Computed values

optB86b-vdW run on BPN2F2 (P21) finished: calculated ΔE (lowest direct gap − fundamental gap, free-standing 1L) = 0.05 eV, monolayer ionization potential = 8.21 eV, vacuum level difference across the freestanding monolayer = 0.00 eV, calculated bulk-to-monolayer band-gap widening = 0.06 eV, net sheet magnetisation of a free-standing layer = 0 μB per nm²
r2SCAN+rVV10 run on TlOCl (R-3m) finished: calculated ΔE (lowest direct gap − fundamental gap, free-standing 1L) = 0.08 eV, monolayer ionization potential = 8.32 eV, vacuum level difference across the freestanding monolayer = 0.00 eV, calculated bulk-to-monolayer band-gap widening = 0.38 eV, net sheet magnetisation of a free-standing layer = 0 μB per nm²
rev-vdW-DF2 run on AcCl2F (P63/mmc) finished: calculated ΔE (lowest direct gap − fundamental gap, free-standing 1L) = 0.11 eV, monolayer ionization potential = 8.32 eV, vacuum level difference across the freestanding monolayer = 0.00 eV, calculated bulk-to-monolayer band-gap widening = 0.54 eV, net sheet magnetisation of a free-standing layer = 0 μB per nm²
rev-vdW-DF2 run on Te2Br (I4/mmm) finished: calculated ΔE (lowest direct gap − fundamental gap, free-standing 1L) = 0.00 eV, monolayer ionization potential = 5.66 eV, vacuum level difference across the freestanding monolayer = 0.00 eV, calculated bulk-to-monolayer band-gap widening = 0.39 eV, net sheet magnetisation of a free-standing layer = 0 μB per nm²
optB86b-vdW run on MoSeS (P3m1) finished: calculated ΔE (lowest direct gap − fundamental gap, free-standing 1L) = 0.00 eV, monolayer ionization potential = 5.81 eV, vacuum level difference across the freestanding monolayer = 0.74 eV, calculated bulk-to-monolayer band-gap widening = 1.54 eV, net sheet magnetisation of a free-standing layer = 0 μB per nm²
r2SCAN+D4 run on BiSb (R3m), orbitals: Bi Sb finished: calculated ΔE (lowest direct gap − fundamental gap, free-standing 1L) = 0.06 eV, monolayer ionization potential = 4.66 eV, vacuum level difference across the freestanding monolayer = 0.64 eV, calculated bulk-to-monolayer band-gap widening = 1.32 eV, net sheet magnetisation of a free-standing layer = 0 μB per nm²
r2SCAN+rVV10 run on 3R-Lu2CCl2 finished: calculated ΔE (lowest direct gap − fundamental gap, free-standing 1L) = 0.14 eV, monolayer ionization potential = 5.85 eV, vacuum level difference across the freestanding monolayer = 0.00 eV, calculated bulk-to-monolayer band-gap widening = 0.03 eV, net sheet magnetisation of a free-standing layer = 0 μB per nm²
r2SCAN+rVV10 run on HfOSe (R-3m) finished: calculated ΔE (lowest direct gap − fundamental gap, free-standing 1L) = 0.40 eV, monolayer ionization potential = 6.32 eV, vacuum level difference across the freestanding monolayer = 0.00 eV, calculated bulk-to-monolayer band-gap widening = 0.05 eV, net sheet magnetisation of a free-standing layer = 0 μB per nm²
rev-vdW-DF2 run on InOCl (Pmmn) finished: calculated ΔE (lowest direct gap − fundamental gap, free-standing 1L) = 0.22 eV, monolayer ionization potential = 7.88 eV, vacuum level difference across the freestanding monolayer = 0.00 eV, calculated bulk-to-monolayer band-gap widening = 0.31 eV, net sheet magnetisation of a free-standing layer = 0 μB per nm²
rev-vdW-DF2 run on NaHCl2 (P63/mmc) finished: calculated ΔE (lowest direct gap − fundamental gap, free-standing 1L) = 0.00 eV, monolayer ionization potential = 8.22 eV, vacuum level difference across the freestanding monolayer = 0.00 eV, calculated bulk-to-monolayer band-gap widening = 0.39 eV, net sheet magnetisation of a free-standing layer = 0 μB per nm²
r2SCAN+rVV10 run on Rb2O (R-3m) finished: calculated ΔE (lowest direct gap − fundamental gap, free-standing 1L) = 0.35 eV, monolayer ionization potential = 1.45 eV, vacuum level difference across the freestanding monolayer = 0.00 eV, calculated bulk-to-monolayer band-gap widening = -0.93 eV, net sheet magnetisation of a free-standing layer = 0 μB per nm²
r2SCAN+rVV10 run on CsRbO (R-3m) finished: calculated ΔE (lowest direct gap − fundamental gap, free-standing 1L) = 0.49 eV, monolayer ionization potential = 1.62 eV, vacuum level difference across the freestanding monolayer = 0.00 eV, calculated bulk-to-monolayer band-gap widening = -0.81 eV, net sheet magnetisation of a free-standing layer = 0 μB per nm²
r2SCAN+D4 run on WTeSe (P63mc) finished: calculated ΔE (lowest direct gap − fundamental gap, free-standing 1L) = 0.00 eV, monolayer ionization potential = 5.11 eV, vacuum level difference across the freestanding monolayer = 0.76 eV, calculated bulk-to-monolayer band-gap widening = 0.49 eV, net sheet magnetisation of a free-standing layer = 0 μB per nm²
r2SCAN+D4 run on GeAs (P63mc) finished: calculated ΔE (lowest direct gap − fundamental gap, free-standing 1L) = 0.48 eV, monolayer ionization potential = 5.44 eV, vacuum level difference across the freestanding monolayer = 0.13 eV, calculated bulk-to-monolayer band-gap widening = 1.28 eV, net sheet magnetisation of a free-standing layer = 0 μB per nm²
r2SCAN+D4 run on AlOCl (Pmmn) finished: calculated ΔE (lowest direct gap − fundamental gap, free-standing 1L) = 0.28 eV, monolayer ionization potential = 8.22 eV, vacuum level difference across the freestanding monolayer = 0.00 eV, calculated bulk-to-monolayer band-gap widening = 0.19 eV, net sheet magnetisation of a free-standing layer = 0 μB per nm²
optB86b-vdW run on Cd(NH3)I2 (R3m) finished: calculated ΔE (lowest direct gap − fundamental gap, free-standing 1L) = 0.00 eV, monolayer ionization potential = 5.07 eV, vacuum level difference across the freestanding monolayer = 3.39 eV, calculated bulk-to-monolayer band-gap widening = -0.53 eV, net sheet magnetisation of a free-standing layer = 0 μB per nm²